{"formula": "CCC(C)O(a) → CCO(a) + C2(a) on the molybdenum (110) surface", "xc": "harmonic transition-state theory on r2SCAN+rVV10//rev-vdW-DF2", "remark": "the same calculation in rev-vdW-DF2 missed its lab check on barriers", "log10 k_fwd (s⁻¹) at 200 °C": 7.9, "log10 k_fwd (s⁻¹) at 300 °C": 9.0, "log10 k_fwd (s⁻¹) at 400 °C": 9.8, "log₁₀(k_−1/s⁻¹), reverse step, per site with θ = 1 for each reacting adsorbate, T = 300 °C": 0.6}
{"formula": "the reaction CH2CHCHCH2* → CH2CHCHCH* + H* on Ru(10-15)", "xc": "harmonic transition-state theory on RPBE//rev-vdW-DF2", "log10 k_fwd (s⁻¹) at 200 °C": 1.6, "log10 k_fwd (s⁻¹) at 300 °C": 3.6, "log10 k_fwd (s⁻¹) at 400 °C": 5.0, "log₁₀(k_−1/s⁻¹), reverse step, per site with θ = 1 for each reacting adsorbate, T = 300 °C": 7.8, "log₁₀ of the surface reaction probability per collision from the gas phase at 300 °C": 0.0}
{"formula": "reaction SiCH3* → CH3* + Si* on Si-terminated C49-TiSi2(021) (axes a < c < b)", "xc": "harmonic transition-state theory on RPBE//rev-vdW-DF2", "log10 k_fwd (s⁻¹) at 200 °C": -3.6, "log10 k_fwd (s⁻¹) at 300 °C": -0.7, "log10 k_fwd (s⁻¹) at 400 °C": 1.4, "log₁₀(k_−1/s⁻¹), reverse step, per site with θ = 1 for each reacting adsorbate, T = 300 °C": 1.5}
{"formula": "reaction Rh(MeCp)(chd)* + O* → Rh(chd)* + cyclo[C(CH3)(O)CHCHCHCH]* on Rh(211)", "case": "chd: 1,3-cyclohexadiene", "xc": "harmonic transition-state theory on RPBE//rev-vdW-DF2", "remark": "the barrier may be too low, as DFT didn't follow the whole path; only an estimate, as no saddle converged", "log10 of the site-normalized forward rate constant in s⁻¹ at unit coverages, 200 °C": 0.7, "log10 of the site-normalized forward rate constant in s⁻¹ at unit coverages, 300 °C": 2.9, "log10 of the site-normalized forward rate constant in s⁻¹ at unit coverages, 400 °C": 4.4, "log₁₀(k_−1/s⁻¹), reverse step, per site with θ = 1 for each reacting adsorbate, T = 300 °C": -6.7}